{"formula": "α-quartz SiO2(0001) with a geminal silanol density of 9.7 nm⁻²", "case": "C atom (in C2H6Al; bonded to 3 H and Al; one of 2 alike) of the adsorbed product of the step O-H* + AlMe3 → O-AlMe2* + CH4, coverage 0.70 × 10¹⁴ cm⁻²", "xc": "r2SCAN on r2SCAN+rVV10 geometries", "remark": "the product may have lower forms", "C Bader charge (ground state) [e]": -0.67, "Bader charge on C in the core-hole state, including the charge of the hole [e]": -1.35, "ΔN_Bader of the adsorbate (core-hole state minus ground state, overestimates charge transfer)": 0.08, "range (max − min) of C 1s shifts over like atoms in the initial-state approximation [eV]": 0.07}